Simulation summary

When the (101) surface of ThAsS [P4/nmm] (10.7 Å film) is calculated with SG4 (remark: doubtful: it includes the strain energy of another functional's geometry), the surface energy is 1.01 J/m2.